| crystal | space group | system | functional | result |
|---|---|---|---|---|
| orthorhombic As1 B2 P1 | Pmc2_1, no. 26 | light: sun, lifetime: 1, gap: HSE06, bands: semilocal | HSE06, with r²SCAN's spin-orbit correction | calculated energy gap of the cell's light-absorbing material 1.48 eV |
| K5LiIn2NHS5 | P-1 | - | HSE06 | calculated Eg 3.34 eV |
| hexagonal Al1 Fe2 Ta4 | P6/mmm, no. 191 | - | r2SCAN | density ρ 13.17 g/cm3; ΔE vs. competing phases 30 meV per atom; cohesive energy 6.55 eV atom⁻¹; DOS at EF 0.60 per eV per atom |
| trigonal Ru4 Ti5 | P-3m1, no. 164 | - | r2SCAN | total magnetic moment per atom 0.00 μ_B/atom |
| trigonal Au14 Ba13 Bi14 | P-3m1, no. 164 | - | r2SCAN | formation energy from the elements -0.87 eV atom⁻¹ |
| rhombohedral Cu3 Mg2 Pt1 | R-3m, no. 166 | neutral vacancy on the magnesium sublattice, magnesium-rich environment | r2SCAN | ΔEf 1.91 eV |
| tetragonal Al7 Cu4 Ga1 Ni4 | P4/mmm, no. 123 | neutral vacancy on the copper sublattice | r2SCAN | net moment change per monovacancy (ΔM_vac) 0.00 μB |
| InGaO3 | R-3 | (0001) surface | r2SCAN | specific surface energy 1.23 J/m^2 |
| monoclinic Ag1 I12 K5 Pb3 | Pm, no. 6 | - | r2SCAN | volume per atom 48.9 Å^3/atom |
| Rb2Mg2W3O12 | P213 | (100) surface | r2SCAN | VBM depth below vacuum 6.79 eV |
| triclinic As1 La7 O48 Sb8 Ti8 | P1, no. 1 | (011) face | r2SCAN | specific surface energy 0.92 J/m^2 |
| orthorhombic Ca3 Cu2 Ga9 | Immm, no. 71 | - | r2SCAN | total magnetic moment per atom 0.00 μ_B/atom |
| orthorhombic C6 Mo1 Nb5 | Cmcm, no. 63 | - | r2SCAN | density ρ 7.93 g/cm3; ΔE vs. competing phases 38 meV per atom; cohesive energy 7.48 eV atom⁻¹; DOS at EF 0.22 per eV per atom |
| monoclinic Hf1 O48 Si23 | C2/m, no. 12 | - | r²SCAN0 | total magnetic moment per atom 0.00 μ_B/atom |
| BaHf2SnS6 | P21/m | - | HSE06 | calculated Eg 1.52 eV |
| rhombohedral Ga1 In1 S3 | R3m, no. 160 | - | r²SCAN+rVV10 | K0 42 GPa |